Computed values

- junction between KTaO3 and Ba0.5Ca0.5TiO3, strained to SrTiO3 (001): a dielectric-dependent hybrid+SOC VBO (first layer relative to the second layer) -0.436 eV, theoretical bandgap of the first layer 3.85 eV, theoretical bandgap of the second layer 3.39 eV
- InSn2ON3 [R-3m]: hybrid DFT (HSE06) theoretical direct gap E_g^dir 1.42 eV, theoretical band gap with SOC 1.42 eV